DFT results

formula; system; theory; remark; result
chlorine-modified α-quartz SiO₂(0001), obtained from the bare siloxane-terminated surface by replacing 2.8 O/nm² with 2 Cl apiece; 1.44 nm² cell; r2SCAN+rVV10; "a rebuilt layer, which a real surface needn't reach; from a provisional projection"; "average ICOHP per intact Si–O backbond prior to modification, for raised surface Si coordinated to 2 added Cl -9.05 eV; mean ICOHP per surviving Si–O back bond on the modified surface (lifted surface Si bonded to 2 of the added Cl atoms) -8.56 eV"
rearranged form of bare monoclinic HfO2(001), after replacing 8.5 O per nm² by S; 1.05 nm² cell; r2SCAN+rVV10; "a rebuilt layer, which a real surface needn't reach; from a provisional projection"; "ICOHP_avg,before of retained Hf–O back bonds for surface Hf that ends up bonded to 2 added S -4.29 eV; back-bond strength as mean ICOHP after modification, intact Hf–O bonds of surface Hf bonded to 2 added S -4.12 eV"